Q: What does DFT-PBE give for ordered Si0.75Ge0.25O2 [P3]?
A: The average electron effective mass is 0.64 m_e.

Q: What does DFT (r2SCAN) give for Ba3SrAl2Nb2O12 [I4mm]?
A: The volume is 12.7 Å^3/atom.

Task: estimate the DFT (LDA) result for an oxygen substitutional on hydrogen (O_H) (2-fold site) in K2MgH4 [I4/mmm] (5% O-doped, under +3.6% (001) epitaxial strain).
Answer: total magnetic moment per cell 0.976 μ_B and largest single-site spin moment (m_max) 0.115 μ_B

Q: What does HSEsol give for Si2SbAs3O14 [P3] (remark: doubtful: it includes the strain energy of another functional's geometry)?
A: The alloy formation enthalpy from the P63/m parent compounds SiSb2O7 and SiAs2O7 is 9.350 meV atom⁻¹.

Task: estimate the r2SCAN+D3(BJ) result for a freestanding sheet of Sn2AsPCl2 [Pm] (3 monolayers).
Answer: energy of cleavage 0.35 J/m²

Q: What does DFT (r2SCAN) give for β-tritin tetranitride(0001) (5.2-Å-thick slab)?
A: The E_vac − E_CBM is 5.73 eV.

Task: estimate the vdW-DF-cx result for a tellurium substitutional on antimony (Te_Sb) in In4P2AsSb [P-42m] (1/4 substitution) (remark: doubtful: it includes the strain energy of another functional's geometry).
Answer: substitutional energy 0.05 eV

Task: estimate the PET-OMAD-S (machine-learned potential) result for HfMoN2O2(110) [C2/m] (7.5-Å-thick slab) (remark: doubtful: the cells may differ in a second way, such as a distortion that only some of them made, so their differences needn't come from the stated change).
Answer: surface energy γ 0.47 J/m²

Measurements on GaP (F-43m) find an electron affinity of 3.7 eV.
Task: estimate the DFT (r2SCAN) result for the (11-20) surface of wurtzite GaP [P63mc] (7.6 Å film).
Answer: E_vac − E_CBM 3.76 eV

Task: estimate the DFT-PBEsol result for an aluminum substitutional on zinc (Al_Zn) (site 1 of 2) in MgCdZn2S4 [R3m] (1/8 substitution) (remark: doubtful).
Answer: substitutional energy 0.67 eV

Task: estimate the AM05 result for cadmium germanium nitride [P3m1] (biaxially strained by +1% in the ordered crystal's own (0001) plane) (remark: doubtful).
Answer: density of electronic states g(E) within roughly 0.4 eV on either side of the Fermi level 0.136 states/eV per atom

Q: What does PET-OMat-S (machine-learned potential) give for a tin substitutional on silicon (Sn_Si) in magnesium metasilicate [R32] (1/8 substitution)?
A: The substitutional energy is 3.32 eV.